Calculated properties

We ran r²SCAN+rVV10 on one W adatom at the A step of Pt(111), the step with a square microfacet (remark: this method missed its lab check on barriers; the adatom is metastable, as it's lower once it enters or rearranges the surface; the slab's magnetism may be an artefact) and found that its hopping barrier for interlayer transport down the step, measured from the upper-edge site is 1.222 eV and its Eex for descent of the step (from the upper edge) is 0.017 eV.
When one Mo adatom at the A step of Co(0001), the step with a square microfacet is calculated with RPBE (remark: the same calculation in r2SCAN+rVV10 missed its lab check on barriers; a lower route may have been missed; functionals disagree on its spin), the hopping barrier for interlayer transport down the step, measured from the upper-edge site is 0.747 eV.
When a single Cu adatom at a close-packed step on Cu(100) with In in every other edge site is calculated with r²SCAN+rVV10 (remark: this method missed its lab check on barriers; the adatom is metastable, as it's lower once it enters or rearranges the surface; it may sink or react before it hops; a lower route may have been missed; the added element's arrangement is assumed), the hopping barrier for interlayer transport down the step, measured from the upper-edge site is 0.722 eV.